Simulation summary

GFN1-xTB (tight binding) gives wurtzite InP (-2% biaxial strain parallel to (0001)) a strain-induced change in total energy of 8.540 meV/atom and an average in-plane stress (σxx + σyy)/2 (tensile > 0) of -2.615 GPa.

rigid-ion Morse (force field) predicts that monoclinic ZrO₂ (#14) (-1.5% biaxial strain parallel to (001)) has a strain-induced change in total energy of 9.009 meV/atom and an average in-plane stress (σxx + σyy)/2 (tensile > 0) of -7.910 GPa.

LDA predicts that the Mo-Ag compound MoAg (#123) (+2.4% biaxial strain parallel to (001)) (remark: doubtful) has a strain-induced change in total energy of 20.66 meV/atom.

GGA-PBEsol gives ordered Ga₀.₅Al₁.₅O₃ (#146) (uniaxial strain ∥ [112̄0]: +2%) a strain-induced change in total energy of 3.831 meV/atom and a uniaxial normal stress (compression negative) of 7.197 GPa.

PET-OMat-S (machine-learned potential) predicts that RuNiGeSi (P21) (+1% uniaxial strain along [010]) has a strain-induced change in total energy of 0.616 meV/atom and a uniaxial normal stress (compression negative) of 1.477 GPa.

PW91 gives tetragonal BaTiO3 (P4mm) (+1% biaxial strain in the (001) plane) a strain-induced change in total energy of 2.166 meV/atom and an average in-plane stress (σxx + σyy)/2 (tensile > 0) of 2.761 GPa.

non-SCC DFTB (tight binding) predicts that rutile-type SiO₂ (+2.25% [110]/[001] shear strain) has a strain-induced change in total energy of 3.330 meV/atom and a shear stress τ of 6.340 GPa.

GFN1-xTB (tight binding) gives ordered MoS₁.₅Se₀.₅ (#156) (uniaxial strain ∥ [112̄0]: +3.6%) (remark: doubtful: it relaxed to a cell whose proportions differ from the given one's by over 8%) a strain-induced change in total energy of 8.950 meV/atom and a uniaxial normal stress (compression negative) of 4.151 GPa.

PET-OMat-S (machine-learned potential) gives a two-dimensional structure of HfSn₂SSe₅ (uniaxial strain εxx = +0.5%, x ∥ shortest lattice vector) a strain-induced change in total energy of 0.181 meV/atom and a 2D uniaxial stress σ (positive in tension) of 0.275 N/m.

GGA-PBE gives magnesium cadmium zinc sulfide (Mg₂CdZnS₄) (#121) (-1.2% biaxial strain parallel to (001)) a strain-induced change in total energy of 1.336 meV/atom and an average in-plane stress (σxx + σyy)/2 (tensile > 0) of -0.734 GPa.

PET-OMAD-S (machine-learned potential) gives rock-salt TiN (uniaxial strain ∥ [111]: +1%) a strain-induced change in total energy of 1.025 meV/atom and a uniaxial normal stress (compression negative) of 3.530 GPa.

GGA-PBEsol predicts that CaMg2Bi2 (P-3m1) (+0.5% uniaxial strain along [1-100]) has a strain-induced change in total energy of 0.126 meV/atom and a uniaxial normal stress (compression negative) of 0.293 GPa.

PET-OMAD-S (machine-learned potential) predicts that a two-dimensional structure of ordered W₀.₅Mo₀.₅S₂ (biaxial strain ε∥ = +1%) has a strain-induced change in total energy of 3.076 meV/atom and an average in-plane stress σ2D (+ tensile, − compressive) of 1.700 N/m.

PET-OMat-S+D3(BJ) (machine-learned potential) gives Mg₂AsCl (#160) (-1.5% biaxial strain parallel to (0001)) a strain-induced change in total energy of 3.426 meV/atom and an average in-plane stress (σxx + σyy)/2 (tensile > 0) of -1.496 GPa.

PET-OMat-S (machine-learned potential) gives HgZnSSe (#160) (+1.5% biaxial strain parallel to (0001)) a strain-induced change in total energy of 3.429 meV/atom and an average in-plane stress (σxx + σyy)/2 (tensile > 0) of 1.392 GPa.

PET-OMAD-S (machine-learned potential) gives TaNb₃CN₃ (#25) (uniaxial strain ∥ [001]: +0.5%) a strain-induced change in total energy of 0.363 meV/atom and a uniaxial normal stress (compression negative) of 2.144 GPa.

MACE-MPA-0 (machine-learned potential) gives yttrium scandium indium nitride (YSc₂In₂N₅) (#44) (-1% biaxial strain parallel to (001)) a strain-induced change in total energy of 3.229 meV/atom and an average in-plane stress (σxx + σyy)/2 (tensile > 0) of -4.097 GPa.

SevenNet-l3i5 (machine-learned potential) predicts that GeSnSi₄N₈ (#1) (uniaxial strain ∥ [100]: +2.4%) has a strain-induced change in total energy of 6.680 meV/atom and a uniaxial normal stress (compression negative) of 8.024 GPa.

LDA gives NaCl-type NaH (+2.4% uniaxial deformation along [001], cell otherwise fixed) a strain-induced change in total energy of 1.256 meV/atom and a uniaxial normal stress (compression negative) of 1.244 GPa.

PBE+D3(BJ) gives In₄Te₂SeS (#156) (+4.5% equibiaxial strain in (0001), other strain components zero) a strain-induced change in total energy of 26.94 meV/atom and an average in-plane stress (σxx + σyy)/2 (tensile > 0) of 2.792 GPa.

GGA-PBE gives Pt₃Pb₂TeS (#160) (+1.5% biaxial strain parallel to (0001)) a strain-induced change in total energy of 1.127 meV/atom and an average in-plane stress (σxx + σyy)/2 (tensile > 0) of 0.610 GPa.

PET-OMat-S (machine-learned potential) gives barium titanium tin oxide (Ba₂TiSnO₆) (#123) (-1% biaxial strain parallel to (001)) a strain-induced change in total energy of 2.505 meV/atom and an average in-plane stress (σxx + σyy)/2 (tensile > 0) of -2.952 GPa.

SevenNet-l3i5 (machine-learned potential) gives the Co-Pd-Ni compound Co₂PdNi₂ (#166) (+2% biaxial strain parallel to (0001)) a strain-induced change in total energy of 10.53 meV/atom and an average in-plane stress (σxx + σyy)/2 (tensile > 0) of 6.747 GPa.

GFN1-xTB (tight binding) predicts that In5P3As2 (I-4m2) (-0.5% uniaxial strain along [100]) has a strain-induced change in total energy of 0.121 meV/atom and a uniaxial normal stress (compression negative) of -0.290 GPa.

PET-OMAD-S (machine-learned potential) gives NbW2Mo (Imm2) (+1.8% shear strain between [001] and [100]) a strain-induced change in total energy of 1.367 meV/atom and a shear stress τ of 1.535 GPa.

PET-OMat-S (machine-learned potential) predicts that tantalum silicide (Ta₂Si) (#140) (+3% equibiaxial strain in (100), other strain components zero) has a strain-induced change in total energy of 40.76 meV/atom and an average in-plane stress (σxx + σyy)/2 (tensile > 0) of 12.58 GPa.

PET-OMat-S (machine-learned potential) gives In₃BAs₄ (#6) (uniaxial strain ∥ [010]: +4.5%) a strain-induced change in total energy of 9.696 meV/atom and a uniaxial normal stress (compression negative) of 2.735 GPa.

r2SCAN+D3(BJ) gives hafnium tin sulfide (HfSnS₄) (#164) (uniaxial strain ∥ [112̄0]: +0.8%) a strain-induced change in total energy of 0.565 meV/atom and a uniaxial normal stress (compression negative) of 1.068 GPa.

PBE+D3(BJ) predicts that HfSnS₂Se₂ (#6) (+2.4% biaxial strain parallel to (100)) has a strain-induced change in total energy of 8.610 meV/atom and an average in-plane stress (σxx + σyy)/2 (tensile > 0) of 2.330 GPa.

SevenNet-l3i5 (machine-learned potential) predicts that In₄GaP₄As (#8) (-2% biaxial strain parallel to (001)) has a strain-induced change in total energy of 6.918 meV/atom and an average in-plane stress (σxx + σyy)/2 (tensile > 0) of -2.140 GPa.

PET-MAD-S 1.6 (machine-learned potential) gives PbCd₂SSe₂ (#164) (+3.6% equibiaxial strain in (0001), other strain components zero) a strain-induced change in total energy of 25.23 meV/atom and an average in-plane stress (σxx + σyy)/2 (tensile > 0) of 4.327 GPa.

PET-OMat-S (machine-learned potential) predicts that lanthanum yttrium oxide (La₄Y₂O₉) (#12) (-0.75% biaxial strain parallel to (001)) has a strain-induced change in total energy of 1.312 meV/atom and an average in-plane stress (σxx + σyy)/2 (tensile > 0) of -1.778 GPa.